Within HSE06, a (001) film of Ni$_{5}$SnAs$_{2}$ (about 11 Å thick (on the ordered crystal's own axes)) is found to have an electron work function of 5.20 eV.